Simulation summary

When K2HgSnTe4 [I-42m, tetragonal] is calculated with DFT (r2SCAN), the max. principal κ<sub>L</sub> (300 K, BTE, r2SCAN) is 1.03 W/(m K).
We ran DFT (r2SCAN) on LuAlO3 [Pnma] and found that its max. principal κ<sub>L</sub> (300 K, BTE, r2SCAN) is 11.58 W/(m K).
We ran DFT (r2SCAN) on Mg<sub>2</sub>InPN<sub>4</sub> [Pmn2<sub>1</sub>, orthorhombic] and found that its max. principal κ<sub>L</sub> (300 K, BTE, r2SCAN) is 33.42 W/(m K).
When Y<sub>3</sub>InO<sub>6</sub> [Pnnm, orthorhombic] is calculated with DFT (r2SCAN), the max. principal κ<sub>L</sub> (300 K, BTE, r2SCAN) is 7.23 W/(m K).
We ran DFT (r2SCAN) on Cu<sub>4</sub>HfSe<sub>4</sub> [I-42m, tetragonal] and found that its max. principal κ<sub>L</sub> (300 K, BTE, r2SCAN) is 2.42 W/(m K).
When Ti<sub>3</sub>Sn<sub>7</sub>O<sub>20</sub> [Cmmm, orthorhombic] is calculated with DFT (r2SCAN), the max. principal κ<sub>L</sub> (300 K, BTE, r2SCAN) is 18.71 W/(m K).
When ordered Mg<sub>0.5</sub>Zn<sub>0.5</sub>S [Pna2<sub>1</sub>, orthorhombic] (temperature: 300) is calculated with r2SCAN+rVV10, the max. principal κ<sub>L</sub> (300 K, BTE, r2SCAN) is 13.21 W/(m K), the κ<sub>L</sub> (avg., isotopically pure, 300 K, r2SCAN-BTE) is 12.91 W/(m K), the four-phonon contribution to the total scattering rate of heat-carrying phonons at 300 K (BTE, r2SCAN) is 9.2 %, the phonon MFP at 50% of cumulative κ<sub>L</sub> at 300 K from the Boltzmann transport equation with r2SCAN is 181.1 nm, the lattice contribution to the thermal conductivity along a at 300 K (Boltzmann transport, r2SCAN functional) is 11.97 W/(m K) and the lattice thermal cond. κ<sub>latt</sub> ∥ b (T = 300 K, r2SCAN, Boltzmann eq.) is 12.35 W/(m K).
We ran DFT (r2SCAN) on In<sub>2</sub>AlN<sub>3</sub> [Cm, monoclinic] (temperature: 300) and found that its max. principal κ<sub>L</sub> (300 K, BTE, r2SCAN) is 61.88 W/(m K), its κ<sub>L</sub> (avg., isotopically pure, 300 K, r2SCAN-BTE) is 49.98 W/(m K), its four-phonon contribution to the total scattering rate of heat-carrying phonons at 300 K (BTE, r2SCAN) is 5.0 %, its phonon MFP at 50% of cumulative κ<sub>L</sub> at 300 K from the Boltzmann transport equation with r2SCAN is 288.7 nm, its lattice contribution to the thermal conductivity along a at 300 K (Boltzmann transport, r2SCAN functional) is 44.30 W/(m K) and its lattice thermal cond. κ<sub>latt</sub> ∥ b (T = 300 K, r2SCAN, Boltzmann eq.) is 61.88 W/(m K).
We ran DFT (r2SCAN) on Ti6Ga2O [Fm-3m] and found that its max. principal κ<sub>L</sub> (300 K, BTE, r2SCAN) is 12.89 W/(m K) and its r2SCAN gain in phonon thermal conductivity at 300 K with all elements monoisotopic is 3.58 %.
We ran DFT (r2SCAN) on Cu<sub>2</sub>ZnSnTe<sub>3</sub>Se [P1, triclinic] (temperature: 300) and found that its max. principal κ<sub>L</sub> (300 K, BTE, r2SCAN) is 7.53 W/(m K), its κ<sub>L</sub> (avg., isotopically pure, 300 K, r2SCAN-BTE) is 7.36 W/(m K), its four-phonon contribution to the total scattering rate of heat-carrying phonons at 300 K (BTE, r2SCAN) is 14.3 %, its phonon MFP at 50% of cumulative κ<sub>L</sub> at 300 K from the Boltzmann transport equation with r2SCAN is 128.1 nm, its lattice contribution to the thermal conductivity along a at 300 K (Boltzmann transport, r2SCAN functional) is 7.24 W/(m K) and its lattice thermal cond. κ<sub>latt</sub> ∥ b (T = 300 K, r2SCAN, Boltzmann eq.) is 7.31 W/(m K).
When gasparite-(La) (lanthanum arsenate) is calculated with DFT (r2SCAN), the max. principal κ<sub>L</sub> (300 K, BTE, r2SCAN) is 3.11 W/(m K).
When ordered CuGa<sub>0.5</sub>Al<sub>0.5</sub>S<sub>2</sub> [I-4, tetragonal] is calculated with r2SCAN+rVV10, the max. principal κ<sub>L</sub> (300 K, BTE, r2SCAN) is 9.23 W/(m K).
We ran DFT (r2SCAN) on CaMoN<sub>3</sub> [C2/m, monoclinic] and found that its max. principal κ<sub>L</sub> (300 K, BTE, r2SCAN) is 9.71 W/(m K).
When NaAlTe<sub>2</sub> [I4/mcm, tetragonal] is calculated with r2SCAN+rVV10, the max. principal κ<sub>L</sub> (300 K, BTE, r2SCAN) is 2.01 W/(m K).
When stannite-type Cu<sub>2</sub>HgGeS<sub>4</sub> is calculated with DFT (r2SCAN), the max. principal κ<sub>L</sub> (300 K, BTE, r2SCAN) is 2.28 W/(m K), the κ<sub>L</sub> (avg., isotopically pure, 300 K, r2SCAN-BTE) is 1.93 W/(m K), the four-phonon contribution to the total scattering rate of heat-carrying phonons at 300 K (BTE, r2SCAN) is 25.9 %, the phonon MFP at 50% of cumulative κ<sub>L</sub> at 300 K from the Boltzmann transport equation with r2SCAN is 68.2 nm, the lattice contribution to the thermal conductivity along a at 300 K (Boltzmann transport, r2SCAN functional) is 2.28 W/(m K) and the lattice thermal cond. κ<sub>latt</sub> ∥ b (T = 300 K, r2SCAN, Boltzmann eq.) is 2.28 W/(m K).
When ordered Hg<sub>0.25</sub>Zn<sub>0.75</sub>Se [Pmn2<sub>1</sub>, orthorhombic] is calculated with r2SCAN+rVV10, the max. principal κ<sub>L</sub> (300 K, BTE, r2SCAN) is 2.83 W/(m K).